DFT results

crystal & symmetry & functional & formation energy per atom [eV/atom] \\
\hline
rhombohedral Ag2MoBr6 & R-3, rhombohedral & r2SCAN+rVV10 & -0.56 \\
orthorhombic Y2TiO5 & Cmc2_1, orthorhombic & DFT-r2SCAN & -3.63 \\
hexagonal LaZnGa & P6_3/mmc, hexagonal & DFT-r2SCAN & -0.61 \\
tetragonal Y4TaN5 & I4, tetragonal & DFT-r2SCAN & -1.78 \\
orthorhombic La3Sn4 & Cmcm, orthorhombic & DFT-r2SCAN & -0.86 \\
cubic BaSrNdSbO6 & F-43m, cubic & DFT-r2SCAN & -2.81 \\
Ti6GaC & R-3 & DFT-PBEsol & -0.35 \\
Mg4PdIn8Sn3As16 & I-4m2 & DFT-r2SCAN & -0.34 \\
monoclinic Hf2Zr3N4 & C2/m, monoclinic & DFT-r2SCAN & -1.73 \\
tetragonal Hf4RhCu & P4/mmm, tetragonal & r2SCAN+rVV10 & -0.39 \\
orthorhombic TbMgNi & Cmcm, orthorhombic & DFT-r2SCAN & -0.31 \\
trigonal Mn4Fe2Ga3 & P-3m1, trigonal & DFT-r2SCAN & -0.12 \\
monoclinic ordered BeSnAs1.5P0.5 & C2, monoclinic & DFT-r2SCAN & -0.26 \\
tetragonal Mg8Hg8Zn15BeSe32 & P-4, tetragonal & HSEsol & -0.85 \\
Ca7AgNb8F48 & P-1 & DFT-r2SCAN & -3.52 \\
orthorhombic Ba3Hg8Sn3 & Immm, orthorhombic & DFT-r2SCAN & -0.44 \\
monoclinic In31AsSe32S16 & Cm, monoclinic & HSEsol & -0.58 \\
YAl31Sb16P16 & C2 & HSEsol & -0.46 \\
triclinic Hg3Cd8ReTe12 & P1, triclinic & r2SCAN+rVV10 & -0.23 \\
orthorhombic Mo3N2 & Immm, orthorhombic & r2SCAN+rVV10 & -0.43 \\
trigonal NbMoBe4 & P-3m1, trigonal & DFT-r2SCAN & -0.28 \\
tetragonal LaRuSb2 & P4/nmm, tetragonal & r2SCAN+rVV10 & -0.81 \\
Co4AlGe3 & R3 & DFT-r2SCAN & -0.16 \\
tetragonal LaAg2Si2 & I4/mmm, tetragonal & DFT-r2SCAN & -0.49 \\
SnGe & F-43m & r2SCAN+rVV10 & 0.03 \\
orthorhombic calcium orthostannate & Pbam, orthorhombic & r2SCANh & -2.73 \\
triclinic Tl16Hg7RuTe16 & P1, triclinic & r2SCAN+rVV10 & -0.20 \\
Bi16Sc15NbO48 & P1 & DFT-r2SCAN & -2.49 \\
SmInS3 & Pmc21 & r2SCAN+rVV10 & -1.59 \\
BaSi2-type barium digermanide & - & r2SCAN+rVV10 & -0.64 \\
hexagonal LiGdZn2Ge2 & P6_3/mmc, hexagonal & DFT-r2SCAN & -0.50 \\
Ca2SnBr6 & R-3m & r2SCAN+rVV10 & -1.79 \\